First-principles data

At the DFT (LDA) level, Ti substituting for Hf (site 2 of 2) in Hf3Zr5N8 (P-6m2) (16.7% Ti) shows an electronic density of states near the Fermi level (within about 0.4 eV) of 0.258 states/eV per atom. According to DFT-HSE06, the As_O defect (next to 1 Cd, 1 Mg and 2 Zn) in MgCd2ZnO4 (Pm) (As doping level: 6.25%) (remark: doubtful) has a computed maximum gap around the Fermi energy of 1.113 eV. According to HSEsol, the Hg_In defect in InGaAlP3 (P3m1) (1 in every 4 substituted) has a computed maximum gap around the Fermi energy of 1.481 eV and a computed energy gap between occupied and unoccupied states of 0.000 eV. According to SevenNet-0 (machine-learned potential), Fe2CoPd (P4/mmm) has an elastic tensor component C44 of 78.24 GPa.